Calculated properties

| compound | system | functional | remark | result |
|---|---|---|---|---|
| amorphous phase of In-Ga-Zn-O with 4:1:1 cation stoichiometry | O atom (bonded to 2 In, 1 Ga and 1 Zn; 3.37 Å from the defect) at interstitial H (charge -1; as a hydroxyl; nearest metals In at 2.4 Å, Zn at 2.6 Å, In at 2.8 Å, In at 2.8 Å and In at 3.1 Å) | r²SCAN | such values missed their lab check; a learned potential made the glass; metals trap two of the electrons, and in HSE06 such forms are almost never as stable as charge +1; includes a lasting rearrangement of the glass | quadrupole coupling C_Q of ¹⁷O 2.80 MHz; field-gradient asymmetry η 0.62 |
| amorphous phase of In-Ga-Zn-O with 3:1:1 cation stoichiometry | O atom (bonded to 3 In; 1.87 Å from the defect) at interstitial H (charge +1; as a hydroxyl; nearest metals In at 2.5 Å, Ga at 2.6 Å, In at 2.7 Å, In at 2.7 Å and In at 2.8 Å) | LAK on r2SCAN geometries | such values missed their lab check; a learned potential made the glass | quadrupole coupling C_Q of ¹⁷O 4.59 MHz |
| amorphous In-Zn-O with In:Zn = 1:2 | O atom (neighbours Zn at 1.99 Å (which has 5 O), Zn at 2.00 Å (4 O), Zn at 2.01 Å (4 O), In at 2.15 Å (5 O); 2.54 Å from the defect) at interstitial H (charge -1; as H on metal; nearest metals Zn at 1.6 Å, Zn at 1.8 Å, Zn at 2.3 Å, Zn at 3.1 Å and In at 3.3 Å) | r²SCAN | such values missed their lab check; a learned potential made the glass; usually not the lowest form at this charge; includes a lasting rearrangement of the glass | quadrupole coupling C_Q of ¹⁷O -2.03 MHz; field-gradient asymmetry η 0.85 |
| amorphous phase of In-Ga-Zn-O with 1:1:2 cation stoichiometry | O atom (bonded to 2 In and 2 Zn at 2.00 to 2.26 Å), defect-free, melt-quenched sample 4 | r2SCAN with semicore states | such values missed their lab check; a learned potential made the glass | quadrupole coupling C_Q of ¹⁷O 4.21 MHz |
| am-InGaZnO₄ | O atom (bonded to 1 In, 1 Ga and 2 Zn; 3.15 Å from the defect) at an O vacancy holding two H (charge +2; as one H on metal and a hydroxyl; the missing O was bonded to 1 Ga and 3 Zn; nearest metals Zn at 1.8 Å, Zn at 1.9 Å, Zn at 2.7 Å, Ga at 3.1 Å and In at 3.4 Å) | r²SCAN | such values missed their lab check; a learned potential made the glass; the sign means little, as η is near 1 | quadrupole coupling C_Q of ¹⁷O 1.97 MHz; field-gradient asymmetry η 0.96 |
| amorphous phase of In-Ga-Zn-O with 1:3:2 cation stoichiometry | O atom (bonded to 2 In and 1 Ga; 2.90 Å from the defect) at an O vacancy holding two H (charge +2; as one H on metal and a hydroxyl; the missing O was bonded to 2 In and 1 Ga; nearest metals Ga at 1.9 Å, In at 2.1 Å, In at 2.2 Å, Ga at 3.2 Å and Ga at 3.2 Å) | LAK on r2SCAN geometries | such values missed their lab check; a learned potential made the glass | quadrupole coupling C_Q of ¹⁷O 4.68 MHz |
| amorphous phase of In-Ga-Zn-O with 5:1:3 cation stoichiometry | O atom (bonded to 1 In, 1 Ga and 2 Zn; 3.87 Å from the defect) at an O vacancy holding one H (charge -1; as H on metal; the missing O was bonded to 3 In and 1 Zn; nearest metals In at 1.7 Å, Zn at 2.1 Å, In at 2.5 Å, In at 2.6 Å and In at 3.4 Å) | HSE06 on r2SCAN geometries | such values missed their lab check; a learned potential made the glass; it may ionize in a larger cell; metals trap two of the electrons, and in HSE06 such forms are almost never as stable as charge +1; the sign means little, as η is near 1 | quadrupole coupling C_Q of ¹⁷O 2.49 MHz |
| amorphous In-Ga-Zn oxide (In:Ga:Zn = 10:1:1) | O atom (bonded to 2 In and 1 Ga; 3.22 Å from the defect) at interstitial H (charge +1; as a hydroxyl; nearest metals In at 2.5 Å, In at 2.7 Å, Zn at 2.7 Å, In at 2.9 Å and In at 3.1 Å) | HSE06 on r2SCAN geometries | such values missed their lab check; a learned potential made the glass | quadrupole coupling C_Q of ¹⁷O 4.90 MHz |
| amorphous In-Zn-O with In:Zn = 1:5 | O atom (bonded to 5 Zn at 1.90 to 2.29 Å), defect-free, melt-quenched sample 2 | r2SCAN with semicore states | such values missed their lab check; a learned potential made the glass | quadrupole coupling C_Q of ¹⁷O 1.31 MHz |
| amorphous In-Zn-O with In:Zn = 5:1 | O atom (bonded to 2 In and 2 Zn at 1.95 to 2.19 Å), defect-free, melt-quenched sample 2 | r²SCAN | such values missed their lab check; a learned potential made the glass | quadrupole coupling C_Q of ¹⁷O 2.27 MHz; field-gradient asymmetry η 0.22 |
| amorphous phase of In-Ga-Zn-O with 1:3:6 cation stoichiometry | O atom (bonded to 2 Ga and 2 Zn; 2.96 Å from the defect) at interstitial H (charge -1; as H on metal; nearest metals Zn at 1.7 Å, In at 1.9 Å, Zn at 2.8 Å, Zn at 2.9 Å and Zn at 3.2 Å) | HSE06 on r2SCAN geometries | such values missed their lab check; a learned potential made the glass; usually not the lowest form at this charge | quadrupole coupling C_Q of ¹⁷O 2.88 MHz |
| amorphous In-Zn-O with In:Zn = 1:3 | O atom (of a hydroxyl; neighbours Zn at 2.00 Å (which has 4 O), Zn at 2.17 Å (4 O), In at 2.33 Å (4 O); H at 0.977 Å; 0.98 Å from the defect) at interstitial H (charge -1; as a hydroxyl; nearest metals Zn at 2.4 Å, Zn at 2.5 Å, Zn at 2.6 Å, Zn at 2.6 Å and Zn at 2.7 Å) | r²SCAN | such values missed their lab check; a learned potential made the glass; it may ionize in a larger cell; metals trap two of the electrons, and in HSE06 such forms are almost never as stable as charge +1 | quadrupole coupling C_Q of ¹⁷O -5.69 MHz; field-gradient asymmetry η 0.41 |